DFT results

With r2SCAN + T-matrix and Boltzmann transport, we obtain for an interstitial Ni atom (Ni_{i}) in 3C-SiC (space group F-43m) (N_defect = 1E+20 cm-3, zero defect charge) (remark: this method missed its lab check) a mode-averaged phonon-defect scattering rate at 2 THz with only the interatomic force constants (IFCs) perturbed of 0.084 ns⁻¹, a mode-averaged phonon-defect scattering rate at 3 THz with only the interatomic force constants (IFCs) perturbed of 0.47 ns⁻¹, a mode-averaged phonon-defect scattering rate at 4 THz with only the interatomic force constants (IFCs) perturbed of 1.7 ns⁻¹, a mode-averaged phonon-defect scattering rate at 6 THz with only the interatomic force constants (IFCs) perturbed of 11 ns⁻¹, a mode-averaged phonon-defect scattering rate at 8 THz with only the interatomic force constants (IFCs) perturbed of 45 ns⁻¹ and a mode-averaged phonon-defect scattering rate at 12 THz with only the interatomic force constants (IFCs) perturbed of 50 ns⁻¹.

With PBEsol (partly with r2SCAN force constants) + T-matrix and Boltzmann transport, we obtain for an interstitial O atom (O_{i}) in w-AlN (N_defect = 1E+20 cm-3, zero defect charge) (remark: the same calculation in r2SCAN missed its lab check) a mode-averaged phonon-defect scattering rate at 2 THz with only the interatomic force constants (IFCs) perturbed of 0.45 ns⁻¹, a mode-averaged phonon-defect scattering rate at 3 THz with only the interatomic force constants (IFCs) perturbed of 2.5 ns⁻¹, a mode-averaged phonon-defect scattering rate at 4 THz with only the interatomic force constants (IFCs) perturbed of 9.4 ns⁻¹, a mode-averaged phonon-defect scattering rate at 6 THz with only the interatomic force constants (IFCs) perturbed of 92 ns⁻¹, a mode-averaged phonon-defect scattering rate at 8 THz with only the interatomic force constants (IFCs) perturbed of 73 ns⁻¹ and a mode-averaged phonon-defect scattering rate at 12 THz with only the interatomic force constants (IFCs) perturbed of 48 ns⁻¹.

With PBEsol (partly with r2SCAN force constants) + T-matrix and Boltzmann transport, we obtain for substitutional Re (Re_{Ge}) in diamond-cubic Ge (net charge -1 per defect, number density 1 x 10^20/cm^3, scattering by free charge carriers excluded) (remark: the same calculation in r2SCAN missed its lab check on dopants that give free carriers; the host's gap nearly or wholly closes in this functional) a mode-averaged phonon-defect scattering rate at 0.5 THz with only the interatomic force constants (IFCs) perturbed of 0.024 ns⁻¹, a mode-averaged phonon-defect scattering rate at 1 THz with only the interatomic force constants (IFCs) perturbed of 0.54 ns⁻¹, a mode-averaged phonon-defect scattering rate at 1.5 THz with only the interatomic force constants (IFCs) perturbed of 12 ns⁻¹, a mode-averaged phonon-defect scattering rate at 2 THz with only the interatomic force constants (IFCs) perturbed of 72 ns⁻¹, a mode-averaged phonon-defect scattering rate at 3 THz with only the interatomic force constants (IFCs) perturbed of 50 ns⁻¹ and a mode-averaged phonon-defect scattering rate at 4 THz with only the interatomic force constants (IFCs) perturbed of 4.9 ns⁻¹.

With PBEsol (partly with r2SCAN force constants) + T-matrix and Boltzmann transport, we obtain for interstitial Zn in C (space group Fd-3m) (neutral, 1e20 defects/cm³) (remark: the same calculation in r2SCAN missed its lab check; from a small supercell, whose images affect the defect strongly) a mode-averaged phonon-defect scattering rate at 4 THz with only the interatomic force constants (IFCs) perturbed of 0.69 ns⁻¹, a mode-averaged phonon-defect scattering rate at 6 THz with only the interatomic force constants (IFCs) perturbed of 4.0 ns⁻¹, a mode-averaged phonon-defect scattering rate at 8 THz with only the interatomic force constants (IFCs) perturbed of 16 ns⁻¹, a mode-averaged phonon-defect scattering rate at 12 THz with only the interatomic force constants (IFCs) perturbed of 220 ns⁻¹, a mode-averaged phonon-defect scattering rate at 16 THz with only the interatomic force constants (IFCs) perturbed of 200 ns⁻¹ and a mode-averaged phonon-defect scattering rate at 24 THz with only the interatomic force constants (IFCs) perturbed of 140 ns⁻¹.